{"compound": "MoPtS4", "space_group": "P-6m2, No. 187", "method": "GFN1-xTB (tight binding)", "remark": "doubtful: it relaxed to a cell whose proportions differ from the given one's by over 8%", "lowest optical-branch frequency at the BZ center (negative for an imaginary mode) [cm-1]": -114.4}
{"compound": "Ca2SnTiO6", "space_group": "P4/mmm", "method": "MACE-MPA-0 (machine-learned potential)", "lowest optical-branch frequency at the BZ center (negative for an imaginary mode) [cm-1]": -156.9}
{"compound": "β′-AgMg", "system": "-1.5% biaxial strain in the (001) plane", "method": "EAM (force field)", "lowest optical-branch frequency at the BZ center (negative for an imaginary mode) [cm-1]": 229.8}
{"compound": "PbRbIClBr", "space_group": "Pmmm, No. 47", "method": "PET-MAD-S 1.6 (machine-learned potential)", "lowest optical-branch frequency at the BZ center (negative for an imaginary mode) [cm-1]": -48.43}
{"compound": "Cs2FCl", "space_group": "R-3m, No. 166", "method": "SevenNet-0 (machine-learned potential)", "lowest optical-branch frequency at the BZ center (negative for an imaginary mode) [cm-1]": 39.99}
{"compound": "chalcopyrite CuGaSe2", "space_group": "I-42d", "system": "at 2 GPa", "method": "SevenNet-l3i5 (machine-learned potential)", "lowest optical-branch frequency at the BZ center (negative for an imaginary mode) [cm-1]": 56.46}
{"compound": "4H-germanium", "system": "+0.75% biaxial strain in the (0001) plane", "method": "DFT (LDA)", "lowest optical-branch frequency at the BZ center (negative for an imaginary mode) [cm-1]": 49.94}
{"compound": "cubic perovskite NbSrO3", "space_group": "Pm-3m, No. 221", "system": "-1% uniaxial strain along [110]", "method": "PET-OMAD-S (machine-learned potential)", "lowest optical-branch frequency at the BZ center (negative for an imaginary mode) [cm-1]": 70.15}
{"compound": "Ge3Si3N8", "space_group": "P-6, No. 174", "system": "-2% biaxial strain in the (0001) plane", "method": "PET-OMAD-S (machine-learned potential)", "lowest optical-branch frequency at the BZ center (negative for an imaginary mode) [cm-1]": 81.47}
{"compound": "AlCuCoPt", "space_group": "P4mm, No. 99", "method": "PET-OMat-S (machine-learned potential)", "lowest optical-branch frequency at the BZ center (negative for an imaginary mode) [cm-1]": 132.1}
{"compound": "ZrSSe", "system": "sheet", "method": "DFT (LDA)", "lowest optical-branch frequency at the BZ center (negative for an imaginary mode) [cm-1]": 120.5}
{"compound": "InGa2Sb3", "space_group": "I-4m2", "system": "-1.2% biaxial strain in the (100) plane", "method": "PET-OMAD-S+D3(BJ) (machine-learned potential)", "lowest optical-branch frequency at the BZ center (negative for an imaginary mode) [cm-1]": 36.64}
{"compound": "ZrTe2 (zirconium(IV) telluride)", "system": "sheet, on the lattice of TiTe2", "method": "MACE-MPA-0 (machine-learned potential)", "lowest optical-branch frequency at the BZ center (negative for an imaginary mode) [cm-1]": 92.59}
{"compound": "TiSi (titanium monosilicide)", "space_group": "Cmmm, No. 65", "system": "+4.5% biaxial strain in the (010) plane, other dimensions held", "method": "RPBE", "lowest optical-branch frequency at the BZ center (negative for an imaginary mode) [cm-1]": 103.8}
{"compound": "SiAs2O7", "space_group": "P63/m, No. 176", "method": "MACE-MPA-0 (machine-learned potential)", "lowest optical-branch frequency at the BZ center (negative for an imaginary mode) [cm-1]": -29.97}
{"compound": "ThTi2O6", "space_group": "C2/m", "method": "DFT (PBEsol)", "lowest optical-branch frequency at the BZ center (negative for an imaginary mode) [cm-1]": 107.9}